When Sr2NiAl in R3m is calculated with r2SCAN+rVV10, the E_f is -0.15 eV atom⁻¹.
We ran LDA on Mg5SrN2Sb2 in No. 139 and found that its E_f is -0.79 eV atom⁻¹.
We ran r2SCAN on ordered Cd0.25Hg0.25Zn0.5O in No. 160 and found that its E_f is -1.10 eV atom⁻¹.
When CuHfGeSi in No. 129 is calculated with PBEsol, the E_f is -0.52 eV atom⁻¹.
We ran r2SCAN on YLa3B4S12 in No. 6 and found that its E_f is -1.34 eV atom⁻¹.
When AlAuF6 in No. 148 is calculated with HSE06, the E_f is -2.04 eV atom⁻¹.
We ran rSCAN on ordered Cd0.25Zn0.75S0.25Te0.75 in No. 38 (remark: doubtful: it includes the strain energy of another functional's geometry) and found that its E_f is -0.62 eV atom⁻¹.
When SnTi2S3Se3 in No. 156 is calculated with optB88-vdW (remark: doubtful: it includes the strain energy of another functional's geometry), the E_f is -0.97 eV atom⁻¹.
We ran PBEsol on TaRuFe4 in F-43m and found that its E_f is -0.14 eV atom⁻¹.
When CuIrAg4 in No. 97 is calculated with r2SCAN, the E_f is 0.35 eV atom⁻¹.
When GeSc2STe3 in No. 160 is calculated with mBEEF (remark: doubtful: it includes the strain energy of another functional's geometry), the E_f is -1.07 eV atom⁻¹.
We ran r2SCAN+D4 on In2NP in Pmn21 and found that its E_f is -0.12 eV atom⁻¹.
We ran PET-OMat-S (machine-learned potential) on AlZr2 in No. 140 and found that its E_f is -0.32 eV atom⁻¹.
When GaAuSe2 in No. 121 is calculated with SevenNet-l3i5 (machine-learned potential), the E_f is -0.38 eV atom⁻¹.
When Al3Ga5P3As4Sb in Pm is calculated with PBEsol, the E_f is -0.34 eV atom⁻¹.
When ordered AgAlS1.5Te0.5 in No. 5 is calculated with PBEsol, the E_f is -0.62 eV atom⁻¹.